First-principles data

Calculations on a complex of a P dopant on a Si site and a Hf dopant on a Si site (PSi–HfSi) in β-silicon nitride (#176) (charge +1, atom: N with 1 P at 1.60 Å, 1 Si at 1.73 Å and 1 Hf at 2.04 Å, 1.6 Å from the defect) with r2SCAN yield a N Bader charge q (ground state) of -2.10 e and a change in N Bader charge relative to the perfect crystal of 0.21 e.